First-principles data

r2SCAN+rVV10 gives a Cl atom (in Cl3Si; bonded to Si) of reacted SiCl4 (split into Cl3Si (on Ti) and Cl (on Ti)) on bare TiN(100) (coverage 0.86 per nm²) (remark: other products may be lower) a Cl-Si bond distance of 2.06 Å and a vertical distance above the highest heavy atom of the adsorbate-free surface of 4.4 Å.

r2SCAN predicts that polar orthorhombic Hf0.5Zr0.5O2 (space group 29) with cation-site Ca at 3.12% and compensating O vacancies on 1.56% of the O sublattice (film orientation (001), biaxial strain -3%, one Zr16Hf15CaO63 SQS, switching path: uniform, via Pbcm, oxygen through the cation planes) (remark: not checked against measurements) has an energy barrier for polarization reversal of 122.6 meV per formula unit, a relative energy of the reversed state (initial state = 0, dopants not redistributed) of 1.0 meV per formula unit and a spontaneous polarization Ps (half the switched charge along c) of 65.0 μC/cm2.

PBEsol ΔSCF on r2SCAN+rVV10 geometries predicts that a Ru atom (bonded to 10 C, and to Al of the surface) of intact adsorbed RuCp2 on pristine (0001) facet of α-phase Al2O3 (coverage 0.73 × 10¹⁴ cm⁻²) (remark: not checked against measurements; less sure for a transition metal in a compound) has a core-level Ru 3d5/2 binding-energy shift (relative to Ru bonded to 10 C in gaseous RuCp2) of 0.48 eV.

r2SCAN+rVV10 predicts that a C atom (bonded to 2 H, C and Al; C-C 1.54 Å, C-Al 1.98 Å) of intact adsorbed AlEt3 on hydroxylated monoclinic HfO2(-111) surface (2.3 terminal OH/nm², 2.3 bridging OH/nm²) (coverage 0.76 × 10¹⁴ cm⁻²) (remark: a bond of the surface opens) has a C-H bond distance of 1.10 Å and a vertical distance above the highest heavy atom of the adsorbate-free surface of 2.4 Å.

rev-vdW-DF2 with HSE06 band edges predicts that a Cr interstitial defect (Cr_{i}) in zincblende GaAs (space group F-43m, No. 216) (chemical potentials referenced to the elemental phases) (remark: a lower state may be missing; not checked against measurements) has a midgap formation energy of 2.40 eV and a most stable charge state with the Fermi level at midgap of 1 e.

harmonic transition-state theory on r2SCAN+rVV10//rev-vdW-DF2 predicts that RuH2(PF3)3(ads) → RuH2(PF3)2(ads) + PF3(ads) on Ru(0001) (remark: the same calculation in rev-vdW-DF2 missed its lab check on barriers; an earlier saddle may be higher) has a log10(kf/s⁻¹) at 200 °C of 10.9, a log10(kf/s⁻¹) at 300 °C of 11.2 and a log10(kf/s⁻¹) at 400 °C of 11.4.

ωB97M-V//ωB97X-D3(BJ) predicts that F atom loss from gaseous SiFCl to form SiCl (remark: not checked against measurements) has a bond dissociation energy (BDE) at 0 K of 6.41 eV.

transition-state theory on rev-vdW-DF2//r2SCAN+rVV10 gives the reaction HfCp2Cl2 → HfC10H8Cl* + H* + H* + Cl* (in which further bonds part too; HfCp2Cl2 = dichlorobis(cyclopentadienyl)hafnium) on clean W(110) (in-plane cell area 1.13 nm², pressure of the gas 10 Pa) (remark: this method missed its lab check on sticking probabilities; other bonds change too; the adsorbed molecule has a nearly broken bond; the saddle covers only part of the step; the saddle may be that of another motion; with estimated vibrations) a log10(net TOF / s⁻¹) at 150 °C, without competing reactions of 4.1, a log10(net TOF / s⁻¹) at 250 °C, without competing reactions of 4.1, a log10(net TOF / s⁻¹) at 350 °C, without competing reactions of 4.0 and a log10(net TOF / s⁻¹) at 450 °C, without competing reactions of 4.0.

DD-r2SCAN predicts that a Si atom occupying an Al lattice site (SiAl) in wurtzite AlN (most favourable atomic arrangement for each defect charge) (remark: not checked against measurements) has a trace of the relaxation volume tensor for q = +1, EF at the VBM of -3.4 Å3, a V_rel (q = +1, EF = CBM) of 3.6 Å3, a slope of defect formation energy vs. (001) biaxial tensile strain, charge state +1, Fermi level at VBM of 181 meV/% and a formation energy change per unit tensile strain under [100] uniaxial stress, q = +1, EF at the valence band maximum of 64 meV/%.

r2SCAN+rVV10 predicts that Sr-doped tetragonal (P42/nmc) ZrO2 with Sr on 6.25% of cation sites and compensating vacancies on 3.12% of O sites (epitaxially strained to the (001) plane of the polar phase at 0% biaxial strain, in its own lowest-energy orientation, single Zr30Sr2O62 SQS) (remark: not checked against measurements; the tetragonal cell is distorted, and is tetragonal only on average) has an average high-frequency dielectric constant ε∞ of 4.93.

DD-PBE0 on r2SCAN+rVV10 geometries gives a perovskite cell of 8 CaTiO3 units with 1 of its titanium atoms replaced by germanium (space group P-1, zero stress) (remark: not checked against measurements) a computed Eg of 4.01 eV.

r2SCAN gives RuAl (space group Pm-3m, No. 221) (sheared along [001] on (110) with all other stress components relaxed to a constant 2 GPa hydrostatic tension, stress and strain in excess of their hydrostatic values) (remark: run without spin, though a magnetic state lies lower at the highest stress; past the first instability in r2SCAN) a relative volume change at 21% shear strain of 2.7 %, a relative volume change at 22.7% shear strain of 3.1 %, a relative volume change at 24.5% shear strain of 3.5 % and a relative volume change at 28% shear strain of 4.4 %.

LAK + Landauer transport gives TiSi2 (C54) (112) twin boundary (a-axis shortest, c-axis longest) (remark: the same calculation in r2SCAN missed its lab check on pure metals' clean boundaries) a specific resistance of 1.54 fΩ m², an average probability of electron reflection of 49.0 % and a Landauer G/A of 0.3188 ×10¹⁵ S/m².

PBEsol on r2SCAN geometries predicts that Ag diffusing by the vacancy mechanism in CoSi2 (space group Fm-3m, No. 225) (Si-site substitutional–vacancy pair, vacancy also on the Si site) (remark: not checked against measurements; a structure wasn't relaxed in its final electronic state; an upper bound; activation energies built on it missed their lab check) has an Em (3D) of 1.50 eV and a highest transition-state energy among the impurity hops, referenced to the ground-state impurity–vacancy complex of 1.30 eV.

r2SCAN+rVV10 gives N-covered Al(110) at a coverage of 13.3 N atoms/nm², starting from the clean surface (lateral cell area of 0.90 nm²) (remark: a rebuilt layer, which a real surface needn't reach; from a provisional projection) an arithmetic mean of the N-Al ICOHP over added N atoms bonded to 3 Al of -6.75 eV and a mean N-Al bond order (ICOBI) for added N bonded to 3 Al of 0.82.

PBEsol predicts that 3-atom gold cluster on an unsupported MoS2 monolayer with one out of 16 upper-layer S atoms missing (lowest-energy structure found, unreacted with the surface) (remark: the same calculation in r2SCAN+rVV10 missed its lab check) has an E/atom above the bulk metal of 0.96 eV and an E_bind per atom, free-atom reference (positive = stable) of 2.78 eV.

r2SCAN+rVV10 gives an anatase cell of 16 TiO2 units with 2 Ga and 1 W occupying Ti positions (most stable of the configurations tested, unstressed P-4m2 structure) (remark: not checked against measurements) a largest O displacement magnitude u_max from ideal positions of 0.05 Å.

r2SCAN predicts that WAlB (space group Cmcm, No. 63) (remark: not checked against measurements) has a Fermi surface area (both spin channels included) of 13.4 Å⁻², an average Fermi velocity of 5.71 ×10⁵ m/s and an electronic density of states at the Fermi energy, N(EF) of 0.184 states/(eV atom).

r2SCAN+rVV10 gives a Si atom (in C2H6ClSi; bonded to 2 C and Cl, and to Rh of the surface) of reacted SiMe2Cl2 (split into C2H6ClSi (on Rh) and Cl (on Rh)) on bare Rh(111) (coverage 1.01 per nm²) (remark: other products may be lower) a minimum bond distance r_min(Si–C) of 1.87 Å, a distance from Si to its farthest bonded C neighbor of 1.88 Å, a Si-Cl bond distance of 2.22 Å, a silicon–rhodium bond distance to the surface of 2.28 Å and a vertical distance above the highest heavy atom of the adsorbate-free surface of 2.3 Å.

HSE06 predicts that wurtzite-phase AlN in which phosphorus occupies 8.33% of the anion positions (Al48P4N44 supercell, zero stress) has an open-circuit longitudinal sound velocity along the c axis of 10.94 km/s.

r2SCAN+rVV10 predicts that a (10-10)-cut slab of B4 (wurtzite, P63mc) GaN with 3 cationic layers and vacuum on both sides (no adsorbates) (remark: this method missed its lab check) has an expansion (+) or contraction (−) of the 1–2 cation layer spacing relative to bulk (numbering starts at the outermost layer, both faces averaged) of -3.1 %.

r2SCAN gives an O atom (neighbours Ga at 1.82 Å (which has 5 O), Ga at 1.84 Å (4 O), Ga at 1.89 Å (4 O); 3.07 Å from the defect) at an O vacancy (charge +2; the missing O was bonded to 3 Ga; nearest metals Ga at 2.2 Å, Ga at 2.4 Å, Ga at 2.7 Å, Ga at 3.4 Å and Ga at 3.5 Å) in non-crystalline Ga2O3 (remark: such values missed their lab check; a learned potential made the glass) a ¹⁷O quadrupole coupling C_Q (eQV_zz/h) of 4.98 MHz and a quadrupolar asymmetry parameter ηQ of 0.63.

ωB97M-V//r2SCAN+rVV10 gives HF adsorbed on α-quartz SiO2(0001) with 9.7 F per nm² (coverage 0.70 per nm², intact) (remark: not checked against measurements) an electronic adsorption energy ΔE_ads, exothermic negative of -0.27 eV.

r2SCAN+rVV10 gives a wurtzite AlN (0001) film sandwiched between short-circuited NiO2-terminated LaNiO3(001) electrodes (8 cation planes thick, cubic perovskite LaNiO3 strained to fit the film, single domain, at the interface that the polarization points away from) (remark: not checked against measurements; an electrode reconstructed; an interface reacted) an areal density of N(film)–La(electrode) contacts of 7.2 per nm², a minimum distance between N in the film and La in the electrode of 2.63 Å, a mean separation of film N and electrode La atoms in contact across the interface of 2.90 Å, an areal density of Al(film)–Ni(electrode) contacts of 4.8 per nm², a minimum distance between Al in the film and Ni in the electrode of 2.78 Å and a mean separation of film Al and electrode Ni atoms in contact across the interface of 2.83 Å.

r2SCAN gives thin melt-quenched SiC film on fcc Cu(100) (layer with 45 atoms nm⁻², mean of 2 structures, cell cross-section 102 Å²) (remark: not checked against measurements; a learned potential made the layer) a k∥-conserving fraction of electron reflection of 0.17 and an electron interband reflection coefficient of 0.00.

r2SCAN+rVV10//rev-vdW-DF2 gives MoO2I2* → MoO2I* + I* on Mo(110) precovered with 10.7 O/nm² (simulation cell of 1.12 nm² in the surface plane) (remark: the same calculation in rev-vdW-DF2 missed its lab check on clean surfaces' barriers; the layer has a lower arrangement that the search missed; the barrier may be far too high, as the path may not begin at the reactant's lowest pose; the layer rearranges into a higher form than its reference, and a lower one may exist; no saddle was found on the path) a maximum energy along the proposed reaction path, relative to the gas-phase reactant of -3.50 eV and a gas-referenced peak energy of the proposed pathway relative to that on the bare surface of 3.12 eV.

HISS gives a P atom occupying a C lattice site next to a missing Si atom (PC–VSi) in 4H-SiC (space group P6_3mc, No. 186) (C at the h site, Si at the k site, total moment 1 μB for q = -2 and 0 μB for q = -3, metastable geometry for q = -3) (remark: the same atoms are lower as another defect; this method missed its lab check) a (3-/2-) CTL above the VBM of 3.08 eV and a (3-/2-) CTL below the CBM of 0.60 eV.

PBE0-D3(BJ) gives gaseous NbF4(NMe2) a smallest Nb-F interatomic distance, central atom to ligand of 1.862 Å, a r_max(Nb–F), central atom to ligand of 1.882 Å, a Nb-N bond length (central atom to ligand) of 1.910 Å, an IAO atomic charge at the Nb center of 2.03 e and a Bader charge of the central Nb atom of 2.96 e.

LAK on r2SCAN geometries predicts that an O atom (bonded to 1 In, 1 Ga and 2 Zn; 2.85 Å from the defect) at interstitial H (charge -1; as H on metal; nearest metals Zn at 1.8 Å, In at 1.9 Å, In at 2.8 Å, Zn at 3.1 Å and Ga at 3.3 Å) in amorphous In-Ga-Zn oxide (In:Ga:Zn = 3:1:2) (remark: such values missed their lab check; a learned potential made the glass; usually not the lowest form at this charge) has a ¹⁷O quadrupole coupling C_Q (eQV_zz/h) of 2.68 MHz.

HSE06 gives an O vacancy with added N near the interface of amorphous Al2O3 on amorphous InGaZn4O7 (0.1 Å into the amorphous Al2O3 from interface 1) (remark: one site in one model; not checked against measurements) an energy gain on capture of a free N atom (positive if bound) without change of the charge state +1 of 4.39 eV and an energy gain on capture of a free N atom (positive if bound) without change of the charge state 0 of 4.81 eV.

r2SCAN predicts that an O atom (bonded to 2 Ga and 1 Zn; to 2 Ga and 2 Zn without the defect; 2.71 Å from the defect) at an O vacancy holding two H (charge 0; as two H on metals; the missing O was bonded to 2 Ga and 1 Zn; nearest metals Ga at 1.7 Å, Zn at 1.9 Å, Ga at 2.9 Å, Zn at 3.4 Å and Zn at 3.6 Å) in amorphous Ga-Zn oxide (Ga:Zn = 1:5) (remark: such values missed their lab check; a learned potential made the glass; includes a lasting rearrangement of the glass) has a ¹⁷O quadrupole coupling C_Q (eQV_zz/h) of 5.79 MHz and a quadrupolar asymmetry parameter ηQ of 0.64.

transition-state theory on r2SCAN+rVV10 gives the reaction O-H* + BCl3 → O-BCl2* + HCl on a-Si2N2O (NH2: 1.7 nm⁻², OH: 3.4 nm⁻², NH: 3.4 nm⁻²) (in-plane cell area 1.18 nm², pressure of the gas 10 Pa) (remark: not checked against measurements; its edge-sharing tetrahedra may be unusually reactive; one patch of a glass that a learned potential made; the adsorbed by-product has given its proton to another atom; the slab has a lower form) an Arrhenius activation energy for desorption of the gaseous product at 250 °C of 0.61 eV, a log10(ν_des / s⁻¹) of the gaseous product at 250 °C of 16.0 and a log10(k_des/s⁻¹) of the gaseous product at 250 °C of 10.1.